Computed values

When the etch step (*O)SiF3 + HF(g) + NH3(g) → *OH + NH3(g) + SiF4(g) (HF breaking the last Si-O back bond, with NH3 as the proton's relay; once the site has reacted with 2 HF) on α-quartz SiO2(10-10) with 7.6 vicinal silanols per nm² (1.31 nm² cell) is calculated with HSE06-D3(BJ)//r2SCAN+rVV10 with a ωB97M-V cluster correction (remark: not checked against measurements; a better way to the gas may need less), the desorption energy of both gaseous products is 1.01 eV. When Nb on Ge's site in diamond-cubic Ge (space group Fd-3m) (in its lowest form at each charge) is calculated with DD-r2SCAN, the lowest principal value of the elastic dipole (positive if it expands the crystal) (charge 0) is 3.8 eV, the middle principal value of the elastic dipole (positive if it expands the crystal) (charge 0) is 3.8 eV and the highest principal value of the elastic dipole (positive if it expands the crystal) (charge 0) is 6.1 eV. We ran RPBE on an N dangling bond (backed by two Ga and one Al) near the interface of Si3N4 on the polar faces of Al0.25Ga0.75N (0.9 Å into the Al0.25Ga0.75N from interface 2, the N face, (000-1), of Al0.25Ga0.75N against Si3N4, total charge 0, reaction: N-H + H′2 → N-H′ + HH′) (remark: one path at one site in one model; not checked against measurements) and found that its energy of the initial state relative to the neutral passivated site alone and H2 in the gas is 0.51 eV, its energy of the transition state relative to the neutral passivated site alone and H2 in the gas is 2.56 eV and its energy of the final state relative to the neutral passivated site alone and H2 in the gas is 0.51 eV. When an Al atom (in C2H6Al; bonded to 2 C, and to 3 Ir of the surface) of the adsorbed product of the step AlHMe2 → AlMe2* + H* on bare Ir(111) (coverage 0.98 per nm²) is calculated with PBEsol ΔSCF on r2SCAN+rVV10 geometries (remark: its lab check passed, but had no case like this; its calibration, in a metal, may not carry over; the product may have lower forms), the core-level Al 2p3/2 binding energy (from the Fermi level, calibrated to one measured line) is 72.58 eV. We ran r2SCAN+rVV10 on MoCl5/r-TiO2(110) (clean) (coverage 0.87 per nm², intact) (remark: at best metastable, as a reacted form is lower in r2SCAN+rVV10) and found that its net Bader charge on the adsorbate is 0.05 e, its vacuum level shift on adsorption is -0.72 eV and its magnitude of the adsorbate's Hirshfeld spin moment is 0.99 μB. We ran LAK on r2SCAN geometries on a Ga atom (neighbours O at 1.82, 1.84 and 1.86 Å; H at 1.68 Å; nearest metal Zn at 2.77 Å; 1.68 Å from the defect) at an O vacancy with one H 4.0 Å away (charge -1; as H on metal; the missing O was bonded to 1 Ga and 2 Zn; the metals nearest to the vacant site are Zn at 1.4 Å, Zn at 1.7 Å, Ga at 2.1 Å, Ga at 3.1 Å and Zn at 3.2 Å) in gallium zinc oxide (amorphous, 1 Ga per 2 Zn) (remark: such values missed their lab check; a learned potential made the glass; metals trap two of the electrons, and in HSE06 such forms are almost never as stable as charge +1) and found that its quadrupole coupling C_Q of ⁷¹Ga is -11.6 MHz and its field-gradient asymmetry η is 0.70. When gaseous Ru(NMe2) (name: (dimethylamido)ruthenium) is calculated with binary-encounter-Bethe (BEB) theory on Hartree-Fock orbitals with an ωB97M-V threshold (remark: not checked against measurements; its ionization threshold is unsure), the electron-impact ionization rate coefficient (Maxwellian electrons, kT = 2 eV) is 1.4e-15 m³/s, the electron-impact ionization rate coefficient (Maxwellian electrons, kT = 3 eV) is 7.1e-15 m³/s and the electron-impact ionization rate coefficient (Maxwellian electrons, kT = 5 eV) is 3.2e-14 m³/s. When an O atom (bonded to 2 Ga and 1 Zn; 2.87 Å from the defect) at an O vacancy (charge +2; the missing O was bonded to 2 Ga and 1 Zn; nearest metals Ga at 3.0 Å, Zn at 3.0 Å, Ga at 3.0 Å, Ga at 3.0 Å and Ga at 3.7 Å) in gallium zinc oxide (amorphous, 1 Ga per 1 Zn) is calculated with LAK on r2SCAN geometries (remark: such values missed their lab check; a learned potential made the glass; includes a lasting rearrangement of the glass), the quadrupole coupling C_Q of ¹⁷O is 3.66 MHz. We ran DFT-r2SCAN on the Ni_Si substitutional defect at the (131) twin boundary in C54-type TiSi2 (substituting for Si 1.8 Å from the boundary plane, one solute atom per 0.73 nm², with a the shortest axis and c the longest) (remark: not checked against measurements) and found that its segregation energy from a substitutional site in bulk TiSi2 (negative if bound) is -0.65 eV. When the second intermediate species formed as HF splits the silicon–oxygen bond of SiF3-OSi(OH)3 (a cluster mimicking SiO2) in aqueous solution (1 further explicit water, etchant at 1 mol/L, associative path; at this point: adduct) is calculated with ωB97M-V/SMD//B3LYP-D4 (remark: a structure keeps a stray imaginary mode), the Si-O Wiberg bond order (bond to the leaving group) is 0.42, the intrinsic atomic orbital charge on the central Si is 2.10 e and the intrinsic atomic orbital charge on the leaving O is -0.87 e. When a Cl atom (in BCl2; bonded to B; one of 2 alike) of reacted BCl3 (split into BCl2 (on N) and Cl (on Si)) on bare (10-10) face of beta-Si3N4 (coverage 0.76 per nm²) is calculated with r2SCAN on r2SCAN+rVV10 geometries (remark: other products may be lower), the Bader charge of Cl (ground state) is -0.70 e, the Bader charge of Cl (with the core hole, counting its charge) is 0.03 e, the adsorbate's gain of Bader electrons with the core hole (which overstates the charge transfer) is 0.21 and the range of the initial-state Cl 2p3/2 shifts over the like atoms (highest less lowest) is 0.14 eV. When a Zn_Pb center in orthorhombic lead zirconium oxide (on the 4g site with 4 O neighbours at a mean 2.50 Å) is calculated with DFT-r2SCAN, the unpaired electrons (charge +1) is 1, the unpaired electrons (charge 0) is 0.0 and the unpaired electrons (charge -2) is 0.0. When inward diffusion of Cl at the Cu(111) surface (2.0 Cl atoms/nm², from its most stable site on the surface to that 2.15 to 4.3 Å deep) is calculated with r2SCAN+rVV10 + harmonic transition-state theory on rescaled rev-vdW-DF2 geometries and vibrations (remark: not checked against measurements; a whole plane shifted sideways, so it may depend on the slab's size; the saddle leads to a state with a displaced host atom), the log10 of the rate constant in s⁻¹ (200 °C) is -45.7, the log10 of the rate constant in s⁻¹ (300 °C) is -35.7 and the log10 of the rate constant in s⁻¹ (400 °C) is -28.6. We ran DFT-r2SCAN on a Ga atom (bonded to 3 O and 1 H; to 4 O without the defect; 1.69 Å from the defect) at an O vacancy holding one H (charge +1; as H on metal; the missing O was bonded to 2 Ga; nearest metals Ga at 1.8 Å, Ga at 2.0 Å, Ga at 2.7 Å, In at 3.3 Å and In at 3.6 Å) in indium gallium oxide (amorphous, 1 In per 2 Ga) (remark: not checked against measurements; a learned potential made the glass; without the cell's charged background, about 0.2 eV higher per unit of positive charge; with the core hole its sign may differ) and found that its initial-state Ga 1s binding-energy shift (relative to its element's mean in the defect-free film) is 0.97 eV and its initial-state Ga 1s binding-energy shift (relative to the same atom without the defect) is 0.83 eV. We ran r2SCAN+rVV10 on hexagonal wurtzite Zn0.67Mg0.33O having Na on 8.33% of its cation sites and compensating vacancies on 4.17% of its O sites (stress-free, one quasi-random Zn28Mg16Na4O46 cell) (remark: not checked against measurements) and found that its lattice constant a is 3.271 Å and its lattice constant c is 5.176 Å. When the (Zn_Ga–Zn_Ga) defect complex in gallium(III) phosphide (charge -1, spin 1/2, about C2v symmetry, nucleus: Ga with 4 P at 2.32 to 2.37 Å, 2.32 Å from the atom with the most spin, mean of 2 alike) is calculated with DFT-HSE06 (remark: probably depends on the cell's size; the isotropic part lacks core polarization), the isotropic ⁶⁹Ga hyperfine coupling a is -38.7 MHz and the axial ⁶⁹Ga hyperfine coupling b (A∥ = a + 2b) is -0.85 MHz.